Computed values

Task: estimate the band alignment (HSE06, as a correction to r2SCAN+rVV10) result for CaMn₂Bi₂ (111̄) (space group P2₁/m, monoclinic) (remark: about 0.4 eV more on a face of like energy).
Answer: HSE06 CBO vs. GaAs at the lowest-energy facet 0.20 eV

Task: estimate the band alignment (HSE06, as a correction to r2SCAN+rVV10) result for GdBiS₃ (101) (space group Pnma, orthorhombic) (against: GaAs).
Answer: HSE06 CBO vs. GaAs at the lowest-energy facet -0.29 eV, hole barrier height Φh from GaAs (HSE06, most stable facet) 1.21 eV and HSE06 min(CBO, VBO) vs. GaAs -0.29 eV